Calculated properties

| Crystal | Space group | System | Theory | Electron band mass [m_e] |
|---|---|---|---|---|
| ordered Cs0.25Rb0.75H | Pm-3m, cubic | - | DFT (PBEsol) | 0.47 |
| ordered Sn0.1Ge0.1Si0.8C | C222, orthorhombic | - | DFT (PBE) | 0.31 |
| HfSiO4 (hafnium silicate) | Cmmm, orthorhombic | - | DFT (PBEsol) | 0.50 |
| ordered AlP0.5As0.5 | P-4m2, tetragonal | - | DFT (PBEsol) | 0.29 |
| MgCdTiSnO6 | R3, rhombohedral | - | DFT (PBEsol) | 0.43 |
| NaLi3ScNbN4 | Pm, monoclinic | - | DFT (PBEsol) | 0.46 |
| PtS2 (platinum disulfide) | P-3m1, trigonal | two-dimensional structure, 5-layer | rev-vdW-DF2 | 0.36 |
| BiSbSe2Te | R3m, rhombohedral | two-dimensional structure, 2-layer | r²SCAN+rVV10 | 0.11 |
| Au3NbSe2S2 | Cmm2 | - | r2SCAN meta-GGA | 0.23 |
| ScSbSe2Te | R3m, rhombohedral | - | DFT-LDA | 0.58 |
| ordered In0.5Ga0.5Se | Cm, monoclinic | two-dimensional structure, 2-layer | PBE+D3(BJ) | 0.15 |
| ordered Al0.25Ga0.75N | Cm, monoclinic | - | DFT-LDA | 0.21 |